First-principles data

LAK on r2SCAN geometries predicts that an O atom (bonded to 1 In, 1 Ga and 1 Zn; 3.87 Å from the defect) at an O vacancy holding two H (charge +2; as one H on metal and a hydroxyl; the missing O was bonded to 2 Ga and 1 Zn; nearest metals Ga at 1.9 Å, Ga at 1.9 Å, Zn at 2.6 Å, In at 3.6 Å and Ga at 3.8 Å) in a-InGaZnO4 at a low density of 5.24 g/cm³ (remark: such values missed their lab check; a learned potential made the glass) has a C_Q(¹⁷O) of 4.74 MHz.